When a (001) slab of NaCl-type SnSe (15.1 Å film) is calculated with r2SCAN (remark: doubtful: it includes the strain energy of another functional's geometry), the surface energy γ is 0.20 J m-2.
We ran PBE+D3(BJ) on a (110) slab of B2 CsBr (9.0 Å film) (remark: doubtful: it includes the strain energy of another functional's geometry) and found that its surface energy γ is 0.25 J m-2.
When the (11-20) surface of HfWC (P3m1) (4.6 Å film) is calculated with SevenNet-l3i5 (machine-learned potential), the surface energy γ is 3.01 J m-2.
When the (100) surface of LaIrSi3 (I4mm) (8.6 Å film) is calculated with MACE-MPA-0 (machine-learned potential), the surface energy γ is 1.21 J m-2.
We ran PBE on a (10-10) slab of IrCo (P6<sub>3</sub>/mmc) (6.9 Å film) (remark: not the ground state) and found that its surface energy γ is 2.26 J m-2.
When the (001) surface of S (Cmmm) (7.7 Å film) is calculated with r2SCAN (remark: doubtful: it includes the strain energy of another functional's geometry), the surface energy γ is 0.08 J m-2.
When the (11-20) surface of BaSn5 (P6/mmm) (5.3 Å film) is calculated with LDA (remark: doubtful: it includes the strain energy of another functional's geometry), the surface energy γ is 0.52 J m-2.
We ran PET-OMat-S+D3(BJ) (machine-learned potential) on a (001) slab of CsGaS<sub>2</sub>-mC16 (C2/c) (5.5 Å film) and found that its surface energy γ is 0.45 J m-2.
We ran PBEsol on a (110) slab of TiNbSi<sub>4</sub> (F222) (8.3 Å film) and found that its surface energy γ is 2.66 J m-2.
We ran MACE-MPA-0+D3(BJ) (machine-learned potential) on a (11-20) slab of hexagonal La<sub>2</sub>O<sub>2</sub>S (P-3m1) (8.0 Å film) and found that its surface energy γ is 1.16 J m-2.
We ran PET-OMat-S+D3(BJ) (machine-learned potential) on a (11-20) slab of MgZnO<sub>2</sub> (R3m) (9.7 Å film) and found that its surface energy γ is 1.45 J m-2.
We ran revTPSS on a (010) slab of In<sub>2</sub>AlN<sub>3</sub> (Imm2) (5.1 Å film) (remark: doubtful: it includes the strain energy of another functional's geometry) and found that its surface energy γ is 1.68 J m-2.
We ran PBEsol on the (010) surface of PdSe2 (Pa-3) (12.5 Å film) and found that its surface energy γ is 0.35 J m-2.
When the (11-20) surface of Co3Ge2 (P-6m2) (5.9 Å film) is calculated with SevenNet-0 (machine-learned potential), the surface energy γ is 1.22 J m-2.
We ran RPBE on the (100) surface of Ti2Mo2CN (I-4m2) (8.5 Å film) (remark: doubtful: it includes the strain energy of another functional's geometry) and found that its surface energy γ is 1.81 J m-2.
When a (11-20) slab of Al<sub>4</sub>P<sub>3</sub>As (R3m) (3.9 Å film) is calculated with PET-MAD-S 1.6 (machine-learned potential), the surface energy γ is 0.75 J m-2.